diamond cubic Si (space group Fd-3m), Re on Si's site, charge +1, spin 1, about Td symmetry, nucleus: Si with 4 Si at 2.35 to 2.37 Å, 3.88 Å from the atom with the most spin, mean of 12 alike by PBEsol on HSE06 geometries (remark: another electronic state than HSE06's; not a gapped ground state in this method; the isotropic part lacks core polarization) => ²⁹Si Fermi contact term -3.99 MHz, anisotropic part b of the silicon-29 hyperfine interaction (where A∥ = a + 2b) -0.40 MHz